Computed values

When a Zn atom (bonded to 4 O; 3.55 Å from the defect) at an O vacancy (charge 0; the missing O was bonded to 2 Ga and 1 Zn; nearest metals Ga at 1.5 Å, Ga at 1.6 Å, Zn at 2.0 Å, Zn at 2.7 Å and Zn at 3.6 Å) in amorphous ternary oxide containing gallium and zinc in a mole ratio of 1 to 2 is calculated with LAK on r2SCAN geometries (remark: such values missed their lab check; a learned potential made the glass), the quadrupole coupling C_Q of ⁶⁷Zn is -21.1 MHz.

When an N atom (bonded to O, and to 3 Ti of the surface) of intact adsorbed NO on (111) face of TiN with a full O adlayer, one-third H-capped, occupying the positions of the missing next N layer (surface coverage 1.08 nm⁻²) is calculated with r2SCAN+rVV10 (remark: an idealized termination; a bond of the surface opens), the bond length N-O is 1.42 Å, the shortest bond length N-Ti (to the surface) is 2.00 Å, the longest bond length N-Ti (to the surface) is 2.06 Å and the height above the adsorbate-free surface's top heavy atom is 0.1 Å.

We ran PBE0-D3(BJ)//ωB97X-D3(BJ) on dissociative electron ionisation of isolated IrO(OH)2 (products: IrO(OH), OH⁺, 2 e⁻) (remark: not checked against measurements) and found that its thermochemical threshold energy at 0 K is 16.04 eV.

When Ti(C5H5)Cl3(ad) + AlI2(ad) → Ti(C5H5)Cl2(ad) + AlClI2(ad) on Al3Ti(110) (Al-terminated) is calculated with harmonic transition-state theory on rev-vdW-DF2 (remark: this method missed its lab check on barriers; the program warned about an electronic state; the path may rise further; only an estimate, as no saddle converged), the log10 of the forward rate constant in s⁻¹ (200 °C, per site at unit coverages) is 10.5, the log10 of the forward rate constant in s⁻¹ (300 °C, per site at unit coverages) is 10.8, the log10 of the forward rate constant in s⁻¹ (400 °C, per site at unit coverages) is 11.0 and the log10 of the backward rate constant in s⁻¹ (300 °C, per site at unit coverages) is 3.4.

We ran r2SCAN on an O atom (bonded to 2 In and 1 Ga; 2.53 Å from the defect) at an O vacancy (charge +2; the missing O was bonded to 3 In and 1 Zn; nearest metals Zn at 1.7 Å, In at 2.2 Å, In at 2.3 Å, Ga at 3.1 Å and Ga at 3.3 Å) in InGaZnO4 in the amorphous phase (remark: not checked against measurements; a learned potential made the glass; includes a lasting rearrangement of the glass; without the cell's charged background, about 0.2 eV higher per unit of positive charge; with the core hole its sign may differ) and found that its initial-state O 1s binding-energy shift (relative to its element's mean in the defect-free film) is -0.34 eV and its initial-state O 1s binding-energy shift (relative to the same atom without the defect) is 0.04 eV.

We ran B2GP-PLYP-D3(BJ)//ωB97X-D3(BJ) on the gas-phase reaction e + FNO2 → FNO + O⁺ + 2e (remark: not checked against measurements) and found that its thermochemical threshold energy at 0 K is 16.47 eV.

We ran r2SCAN+rVV10 on LaCp3 adsorbed on bare Cu(111) (associative (non-dissociative) adsorption at 1.14 nm⁻²) (remark: at best metastable, as a reacted form is lower in r2SCAN+rVV10) and found that its deformation energy of the surface is 0.04 eV, its deformation energy of the adsorbate is 0.45 eV, its interaction energy of the deformed adsorbate and surface is -1.67 eV and its nonlocal dispersion term of the adsorption energy is -1.03 eV.

When the reaction OsOCl(g) + e⁻ → OsCl⁻(g) + O(g) is calculated with CCSD(T)//ωB97X-D3(BJ) (remark: not checked against measurements; some of this molecule's thresholds have a large triples correction), the thermochemical threshold energy at 0 K is 4.21 eV.

When the wet-chemical oxidation of SiGe by aqueous peracetic acid as modeled at the Ge-H bond of the Ge(GeH3)2(SiH3)-H cluster (concerted oxidation with 3 additional explicit waters, etchant concentration 1 mol L⁻¹) is calculated with PBE0-D3(BJ)/SMD//B3LYP-D4 (remark: this method missed its lab check), the Gibbs energy of the reactant complex relative to the separated reactants (25 °C) is 21.3 kJ/mol, the Gibbs energy of the transition state relative to the separated reactants (Ge-O forms, H-O forms, Ge-H breaks and O-O breaks, 25 °C) is 92.2 kJ/mol and the Gibbs energy of the product complex relative to the separated reactants (25 °C) is -332.3 kJ/mol.

We ran LAK on r2SCAN geometries on an O atom (bonded to 1 In, 1 Ga and 2 Zn; 2.48 Å from the defect) at an O vacancy holding one H (charge +1; as H on metal; the missing O was bonded to 2 In and 2 Zn; nearest metals Zn at 1.8 Å, Zn at 1.9 Å, In at 2.2 Å, In at 2.6 Å and Ga at 3.4 Å) in amorphous InGaZnO_x (In/Ga/Zn molar ratio 2/1/2) (remark: such values missed their lab check; a learned potential made the glass; the sign means little, as η is near 1) and found that its quadrupole coupling C_Q of ¹⁷O is -1.94 MHz.

When Ag_6 on Ru(0001)-(2×2)-O (0.25 ML, hcp sites) (not reacted with the substrate) is calculated with PBEsol (remark: the same calculation in r2SCAN+rVV10 missed its lab check; a larger cell may hold a lower, longer shape), the energy of the heaped or upright form less the flat-lying form is 0.20 eV.

When the reaction Cl* + BuSH → SBu* + HCl (BuSH = butanethiol) on Cl-terminated Si(100)-(2×1), one Cl per surface dimer atom (supercell area of 1.18 nm²) is calculated with rev-vdW-DF2//r2SCAN+rVV10 (remark: not checked against measurements), the reaction energy (from the separated reactants to the adsorbed products) is 0.09 eV, the reaction energy (from the separated reactants to the separated products) is 0.08 eV and the desorption energy of the gaseous product is -0.01 eV.